DFT-LDA run on monoclinic HfSSe₅Zr₂ (Cm) finished: mh* (harmonic average over directions) = 0.256 m_e
r²SCAN-L run on monoclinic AlB₂GaN₄ (Pm) finished: mh* (harmonic average over directions) = 0.766 m_e
DFT (PBEsol) run on triclinic Cd₆S₃Se₂Te (P1) finished: mh* (harmonic average over directions) = 0.207 m_e, arithmetic mean of the Voigt and Reuss shear moduli = 16.14 GPa, aggregate Young's modulus Y (VRH) = 44.01 GPa, isotropic Poisson ratio (VRH) = 0.364, polycrystalline longitudinal sound velocity = 3.749 km s⁻¹
DFT-LDA run on trigonal GeMg₂O₄ (P3̄m1) finished: mh* (harmonic average over directions) = 5.464 m_e
MN15-L run on tetragonal Al₄As₅Ga (I4̄) finished: mh* (harmonic average over directions) = 0.289 m_e
r2SCAN meta-GGA run on Al4NPAs2 (I-4) (remark: doubtful) finished: mh* (harmonic average over directions) = 1.208 m_e
v2-sregTM run on Ca4AsSbO (I4mm) finished: mh* (harmonic average over directions) = 0.337 m_e
HSE06 hybrid DFT run on rhombohedral F₆GeHg (R3̄) (remark: doubtful) finished: mh* (harmonic average over directions) = 2.597 m_e